Computed values

compound  case  method  remark  Eb (>0 bound) vs. interstitial H at 4.9 Å in GaN, EF = E_VBM(GaN) [eV]  H binding energy, interstitial reference 4.9 Å into the GaN (positive = bound), EF at the GaN midgap [eV]  energy gained by moving H from an interstitial site 4.9 Å into GaN to the bound site, EF at the conduction-band edge of GaN [eV]
Mg on Ga's site with added H near the interface of Si3N4 on the polar faces of GaN  0.9 Å into the GaN from interface 1, the Ga face, (0001), of GaN against Si3N4  HSE06 hybrid DFT  one site in one model; its depth differs with its charge; not checked against measurements  0.99  1.99  1.99